compound & space group & case & functional & remark & result \\
\hline
monoclinic Cu2 Ge1 Hg1 S3 Se1 & Cm & Te(Se) center, 1 out of 4 & B1WC & - & theoretical widest gap near the Fermi level 0.950 eV; theoretical gap between filled and empty levels 0.950 eV \\
orthorhombic Al1 As1 In4 P4 & Imm2 & Sn(In) center (site 3 of 4), 1 out of 12 & SevenNet-l3i5 (machine-learned potential) & - & substitution energy 0.50 eV \\
tetragonal Al1 As2 In5 P4 & P-4m2 & Ga(In) center (next to 4 As), 1 out of 20 & DFT (LDA) & doubtful: it includes the strain energy of another functional's geometry & substitution energy -0.24 eV \\
trigonal Al1 As1 Ga1 Sb1 & P3m1 & - & DFT (r2SCAN) & - & lattice constant a 4.182 Å; lattice constant c 6.899 Å \\